First-principles data

Within SevenNet-0 (machine-learned potential), a neutral Sb-on-In antisite (site 1 of 2) in In2GaSb3 [P3m1] (24-atom cell, from the pure elements) is found to have a defect formation energy of 0.64 eV. Neutral antisite As on the Sb sublattice (AsSb) (site 2 of 2) in Al$_3$As$_2$Sb [P3m1] (36-atom supercell, elemental reference states) was studied in PBE, where its defect formation energy equals -0.83 eV. A neutral vacant Ga site (VGa) (site 3 of 4) in Ga$_4$Al$_2$N$_5$P [P3m1] (36-atom supercell, elemental reference states) was studied in rev-vdW-DF2 (remark: doubtful: it includes the strain energy of another functional's geometry), where its defect formation energy equals -0.66 eV. Within PBEsol, a neutral vacant N site (VN) (next to 2 Ge and 1 Si) in ordered Ge$_{2.5}$Si$_{0.5}$N$_4$ [I-4] (28-atom supercell, elemental reference states) is found to have a defect formation energy of 3.34 eV. Within LDA, a neutral vacant In site (VIn) (site 2 of 3) in ordered In$_{0.75}$Ga$_{0.25}$Se [P3m1] (32-atom supercell, elemental reference states) (remark: doubtful: it includes the strain energy of another functional's geometry) is found to have a defect formation energy of 2.36 eV. A neutral H interstitial in Nb2CuAl [Pmmm] (32-atom cell, from the pure elements) was studied in MS2 (remark: doubtful: it includes the strain energy of another functional's geometry), where its defect formation energy equals -0.41 eV. Within SevenNet-0 (machine-learned potential), a neutral Se interstitial in NaH6Al3Se2O14 [R-3m] (26-atom cell, from the pure elements) is found to have a defect formation energy of 2.14 eV. A neutral S vacancy in CoSO [P3m1] (27-atom cell, from the pure elements) was studied in PBEsol (remark: doubtful: it includes the strain energy of another functional's geometry), where its defect formation energy equals 1.00 eV. A neutral vacant Ga site (VGa) (site 1 of 4) in Ga$_2$AlN$_3$ [Cm] (24-atom supercell, elemental reference states) was studied in MACE-MPA-0 (machine-learned potential), where its defect formation energy equals 6.94 eV. Within LDA, a neutral vacant Te site (VTe) (site 1 of 2) in Ga$_4$Te$_2$SeS [P3m1] (32-atom supercell, elemental reference states) (remark: doubtful: it includes the strain energy of another functional's geometry) is found to have a defect formation energy of 2.33 eV. Neutral antisite Ru on the Ir sublattice (RuIr) in NbRu$_2$Ir [P4/mmm] (32-atom supercell, elemental reference states) was studied in PET-OMAD-S (machine-learned potential), where its defect formation energy equals 0.80 eV. Neutral antisite Ca on the Pt sublattice (CaPt) in post-perovskite CaPtO$_3$ (30-atom supercell, elemental reference states) was studied in PBE, where its defect formation energy equals -2.73 eV. A neutral C vacancy (site 3 of 3) in GeSi5C5Sn [Cm] (36-atom cell, from the pure elements) was studied in PBE+D3(BJ) (remark: doubtful: it includes the strain energy of another functional's geometry), where its defect formation energy equals 0.29 eV. A neutral vacant Cr site (VCr) in CrMnO$_4$ [Cmmm] (24-atom supercell, elemental reference states) was studied in PBEsol (remark: doubtful: it includes the strain energy of another functional's geometry), where its defect formation energy equals 6.58 eV. A neutral vacant C site (VC) (site 3 of 3) in Zr$_4$WC$_5$ [R-3m] (30-atom supercell, elemental reference states) was studied in PBE, where its defect formation energy equals -0.40 eV. Within SevenNet-0 (machine-learned potential), a neutral vacant O site (VO) (site 3 of 4) in ordered Hf$_{0.25}$Ti$_{0.75}$O$_2$ [P-4m2] (48-atom supercell, elemental reference states) is found to have a defect formation energy of 5.15 eV.